Calculated properties

bare (100)-oriented TiN relative to amorphous Si3N4 with surface group densities of 4.3 nm⁻² for NH2 and 4.3 nm⁻² for NH, initial uptake of tricarbonyl(trimethylenemethane)ruthenium after the inhibitor trimethoxy(propyl)silane (100 Pa; a layer with a one-molecule gap in each cell wherever it stays), P_prec = 10 Pa / transition-state theory on r2SCAN+rVV10 (no better than guessing on published processes) (remark: this method missed its lab check on sticking probabilities; first steps on ideal surfaces, not a film's selectivity; one patch of a glass that a learned potential made; the limits are for a further step that takes 1 s or no time; the slab has a lower form; this approach missed its lab check on selectivity) / lower limit of log10(uptake rate on TiN(100) / uptake rate on Si3N4) at 150 °C 9.8 / lower limit of log10(uptake rate on TiN(100) / uptake rate on Si3N4) at 250 °C 5.3 / lower limit of log10(uptake rate on TiN(100) / uptake rate on Si3N4) at 350 °C 2.3 / upper limit of log10 of the uptake rate on TiN(100) over that on Si3N4 at 150 °C 13.8 / upper limit of log10 of the uptake rate on TiN(100) over that on Si3N4 at 250 °C 13.8 / upper limit of log10 of the uptake rate on TiN(100) over that on Si3N4 at 350 °C 12.1